crystal	case	method	shortest Cu–Cu bond [angstrom]	largest bonded Cu–Cu distance [angstrom]	Cu–N(ads) bond length [angstrom]
pristine Cu(111)	surface Cu atom (bonded to 9 Cu, and to N of the adsorbate; 0.2 Å above the adsorbate-free surface's top heavy atom) beside intact adsorbed As(NMe2)3, coverage 1.14 per nm²	r2SCAN+rVV10	2.51	2.62	2.19